1. reaction RhH* + H* → Rh* + H2* on Al/Rh-terminated RhAl(110): harmonic transition-state theory on optB88-vdW//rev-vdW-DF2 (remark: the same calculation in rev-vdW-DF2 missed its lab check on barriers; only an estimate, as no saddle converged) log10 of the forward rate constant in s⁻¹ (200 °C, per site at unit coverages) -1.8, log10 of the forward rate constant in s⁻¹ (300 °C, per site at unit coverages) 0.6, log10 of the forward rate constant in s⁻¹ (400 °C, per site at unit coverages) 2.4, log10 of the backward rate constant in s⁻¹ (300 °C, per site at unit coverages) 4.7
2. *PH2 → *PH + *H over Co(0001): harmonic transition-state theory on rev-vdW-DF2 (remark: this method missed its lab check on barriers; the saddle is mainly another motion than the bond's breaking) log10 of the forward rate constant in s⁻¹ (200 °C) 10.5, log10 of the forward rate constant in s⁻¹ (300 °C) 10.9, log10 of the forward rate constant in s⁻¹ (400 °C) 11.2, log10 of the backward rate constant in s⁻¹ (300 °C, per site at unit coverages) 7.2
3. reaction Rh(Me-amd)(CO)2* + O* → Rh(Me-amd)(CO)* + CO2* on Rh(111), Me-amd: N,N'-dimethylacetamidinate: harmonic transition-state theory on rev-vdW-DF2 (remark: this method missed its lab check on barriers; the saddle is only one stage's, and another may be higher; DFT didn't follow the whole path) log10 of the forward rate constant in s⁻¹ (200 °C, per site at unit coverages) -3.4, log10 of the forward rate constant in s⁻¹ (300 °C, per site at unit coverages) -0.4, log10 of the forward rate constant in s⁻¹ (400 °C, per site at unit coverages) 1.7, log10 of the backward rate constant in s⁻¹ (300 °C, per site at unit coverages) 2.3
4. the reaction Ru(cyclo[CH2CHCHCHCHCH])* → Ru* + cyclo[CH2CHCHCHCHCH]* on Ru(0001) precovered with 9.8 O per nm², 1.02 nm² cell: harmonic transition-state theory on RPBE//rev-vdW-DF2 (remark: the barrier may be too high, as the path starts above the reactants' lowest state; the layer rearranges into a higher form than its reference, and a lower one may exist; DFT didn't follow the whole path) log10 of the forward rate constant in s⁻¹ (200 °C) -27.2, log10 of the forward rate constant in s⁻¹ (300 °C) -20.5, log10 of the forward rate constant in s⁻¹ (400 °C) -15.8